Y2InSi in P21/m was studied in DFT (r2SCAN), where its electrons per atom (filled shells, Y 4d) equals 2.0, its band centre from the Fermi level (filled shells, Y 4d) equals -1.75 eV, its electrons per atom (filled shells, In 5s) equals 1.1, its band centre from the Fermi level (filled shells, In 5s) equals -5.76 eV, its electrons per atom (filled shells, In 5p) equals 2.4 and its band centre from the Fermi level (filled shells, In 5p) equals -2.14 eV.

Within r2SCAN shifted to the HSE06 gap, AgInGeS4 in I-4 is found to have a refractive index at long wavelengths of 2.44, an electronic permittivity of 5.95, a refractive index at 589 nm of 2.61, a birefringence at long wavelengths of 0.044, a birefringence at 589 nm of 0.047 and an onset of direct absorption at 1 per μm of 2.73 eV.

Rb3YCl6 in C2/c was studied in r2SCAN+rVV10, where its distance to the next valence band equals 0.00 eV.

ScCrRu4Ga2 in P4/mmm was studied in DFT (r2SCAN), where its electrons per atom (filled shells, Sc 3d) equals 1.9, its band centre from the Fermi level (filled shells, Sc 3d) equals -2.17 eV, its electrons per atom (filled shells, Cr 3d) equals 4.8, its band centre from the Fermi level (filled shells, Cr 3d) equals -2.65 eV, its electrons per atom (filled shells, Ru 4d) equals 7.4 and its band centre from the Fermi level (filled shells, Ru 4d) equals -2.22 eV.

Within DFT (r2SCAN), Rb5RuO4F2 in Amm2 is found to have a field gradient Vzz (Ru) of 15.8 ×10²¹ V/m², a field gradient's asymmetry (Ru) of 0.11, a quadrupole coupling size (Ru) of 176 MHz, a highest NQR line (Ru) of 52.8 MHz, a field gradient Vzz (F) of 1.04 ×10²¹ V/m² and a field gradient's asymmetry (F) of 0.76.

Cu2ZrSb2O4Se2 in I4/mmm was studied in DFT (r2SCAN), where its volume equals 14.8 Å³/atom.

Within hybrid DFT (HSE06), LiUBr6 in C2 is found to have a calculated band gap of 2.72 eV.

Y2Cu4InGe3 in P-4m2 was studied in DFT (r2SCAN), where its elastic constant (C11) equals 171 GPa, its elastic constant (C12) equals 50.3 GPa, its elastic constant (C13) equals 84.0 GPa, its elastic constant (C33) equals 151 GPa, its elastic constant (C44) equals 52.6 GPa and its elastic constant (C66) equals 56.6 GPa.